| Compound | Space group | Case | Method | Remark | Result |
|---|---|---|---|---|---|
| cubic barium zirconium oxide | Pm-3m | +3% shear strain between [110] and [001] | r2SCAN | - | energy relative to the unstrained cell 3.801 meV/atom; shear stress 2.731 GPa |
| InCsBr2 | R-3m | +0.75% biaxial strain in the (0001) plane | r2SCAN | - | energy relative to the unstrained cell 0.168 meV/atom; mean in-plane stress, positive in tension 0.085 GPa |
| InGa3N4 | P-43m | +2% uniaxial strain along [110] | PBEsol | - | energy relative to the unstrained cell 3.217 meV/atom; uniaxial stress, positive in tension 4.462 GPa |
| PdTiZr | P4/nmm | +1.6% biaxial strain in the (001) plane | EAM (force field) | doubtful: it relaxed to a cell whose proportions differ from the given one's by over 8% | energy relative to the unstrained cell 1.160 meV/atom; mean in-plane stress, positive in tension 0.660 GPa |
| hexagonal mercury monoxide | - | +4.5% biaxial strain in the (11-20) plane | BLYP+D3(BJ) | - | energy relative to the unstrained cell 12.87 meV/atom; mean in-plane stress, positive in tension 2.527 GPa |
| CdHg3STe3 | Amm2 | +0.8% biaxial strain in the (001) plane | PBEsol | - | energy relative to the unstrained cell 0.491 meV/atom; mean in-plane stress, positive in tension 0.294 GPa |
| AlGaScN3 | Imm2 | -3% biaxial strain in the (001) plane | PBEsol | - | energy relative to the unstrained cell 30.59 meV/atom; mean in-plane stress, positive in tension -17.10 GPa |
| chalcopyrite ZnGeP2 | I-42d | -1.5% biaxial strain in the (001) plane | AM05 | - | energy relative to the unstrained cell 3.982 meV/atom; mean in-plane stress, positive in tension -2.104 GPa |